YNiPdAl₃ (space group P6₃/mmc) was studied in PBEsol, where its density of states within about 0.4 eV of the Fermi level equals 0.462 states/eV per atom.